[r²SCAN+D3(BJ)] CaSnO3 [R-3], Bi substituting for Ca, 1 in 8: ΔE_sub = 6.93 eV
[DFT-PBEsol] As1 Ba2 [No. 139]: electronic density of states near the Fermi level (within about 0.2 eV) = 0.619 states/eV per atom
[DFT (r2SCAN)] Co2CuAl3 [P4/mmm], (110) surface, 6.0 Å film: electronic density of states near the Fermi level (within about 0.2 eV) = 0.389 states/eV per atom, degree of spin polarisation around EF = -1.36 %
[DFT (LDA)] Al2 As7 Ga1 In4 [No. 160], neutral Ga_In (site 4 of 4), 42-atom supercell, elemental reference states (remark: doubtful: it includes the strain energy of another functional's geometry): formation enthalpy = -0.16 eV
[DFT (r2SCAN)] In1 Sn1 Sr2 [No. 225]: electronic density of states near the Fermi level (within about 0.2 eV) = 0.635 states/eV per atom, mean magnitude of the group velocity on the Fermi surface = 6.639 10⁵ m/s
[DFT-PBEsol] Ir1 S1 Sb1(100) surface [No. 29], 9.0 Å thin film: electron affinity χ = 4.75 eV
[r²SCAN+SOC] La1 Mn1 P2 Ru1 [No. 119], neutral Pᵢ, 25 atoms/cell: electronic density of states near the Fermi level (within about 0.4 eV) = 0.578 states/eV per atom
[DFT-PBEsol] Ge2 Hf1 Zr1 [No. 26], Ga_Ge (next to 2 Ge, 4 Hf and 3 Zr), 1/16 substitution: electronic density of states near the Fermi level (within about 0.4 eV) = 0.316 states/eV per atom